Calculated properties

DFT (r2SCAN) predicts that B at the Σ13 (431)[$\bar{1}$11] STGB in bcc Mo (solute coverage of one atom per 1.01 nm²) (remark: this method missed its lab check) has an energy change on moving the solute from an interstitial site in bulk Mo to the most stable segregation site of -2.60 eV.
rev-vdW-DF2 gives Zr$_{2}$P (Cmmm, orthorhombic) (remark: not checked against measurements) a formation free energy at 200 °C with harmonic phonons, referenced to solid Zr and black phosphorus of -1.104 eV atom⁻¹, a formation free energy at 300 °C with harmonic phonons, referenced to solid Zr and black phosphorus of -1.099 eV atom⁻¹ and a formation free energy at 400 °C with harmonic phonons, referenced to solid Zr and black phosphorus of -1.093 eV atom⁻¹.
DFT (PBEsol) predicts that a rutile cell of 8 TiO$_{2}$ formula units with 2 Ti replaced with Al and 1 O atom removed (one SQS realization, zero-stress geometry, s.g. Cm, axes in the parent rutile setting with a ≤ b) (remark: the same calculation in PBEsol on the r2SCAN+rVV10 structure missed its lab check) has a high-frequency dielectric constant along a of 5.72, a bb component of the electronic dielectric tensor of 5.72 and a cc component of the high-frequency dielectric tensor ε$_{∞}$ of 6.31.
ωB97X-D3(BJ) gives gaseous SiCl2I⁺ (singlet, cation of: dichloroiodosilyl radical) a distance from central Si to ligand Cl of 1.954 Å, a d(Si–I) of 2.294 Å, a chlorine–silicon–chlorine angle of 117 degrees and a Cl–Si–I interatomic angle of 121 degrees.
a collision-limit estimate on r2SCAN-D4//PBE0-D3(BJ) predicts that the gas-phase reaction Si(NH2)2(NMe2)2 → Si(NH2)(NMe2)2 + NH2 (remark: not checked against measurements) has an upper limit of log10 k∞ (k∞ in s⁻¹) at 200 °C of -27.9, an upper limit of log10 k∞ (k∞ in s⁻¹) at 300 °C of -19.5 and an upper limit of log10 k∞ (k∞ in s⁻¹) at 400 °C of -13.7.
r2SCAN-D4//ωB97X-D3(BJ) gives gaseous WO(OH)⁺ (triplet, cation of: hydroxooxotungsten) (remark: the singlet is spin-contaminated, so the true gap is probably about twice this) a S–T gap E$_{singlet}$ − E$_{triplet}$ (without ZPVE) of 0.16 eV.
HSE06 ΔSCF on r2SCAN geometries predicts that a Ga atom (with a share of the trapped electrons; neighbours O at 1.86, 1.91 and 1.93 Å; nearest metal Ga at 2.43 Å; 2.97 Å from the defect) at interstitial H (charge -1; as a hydroxyl; nearest metals Ga at 2.4 Å, In at 2.6 Å, Ga at 2.9 Å, Ga at 3.0 Å and Ga at 3.1 Å) in amorphous ternary oxide containing indium and gallium in a mole ratio of 1 to 1 (remark: not checked against measurements; a learned potential made the glass; metals trap two of the electrons, and in HSE06 such forms are almost never as stable as charge +1; includes a lasting rearrangement of the glass; without the cell's charged background, about 0.2 eV higher per unit of positive charge) has a Ga 2p chemical shift in binding energy, referenced to the average of all Ga sites in the defect-free film of -0.38 eV.
HSE06-D3(BJ)//r2SCAN+rVV10 predicts that the reaction Co* + 2 Cl* + NH3(g) → Co vacancy + CoCl2(NH3)(g) at a top Co atom (originally bonded to 5 Cl) on CoCl$_{2}$(10$\bar{1}$4) facet (in-plane supercell area: 1.49 nm2) (remark: not checked against measurements) has an overall ΔE per removed atom of 1.82 eV.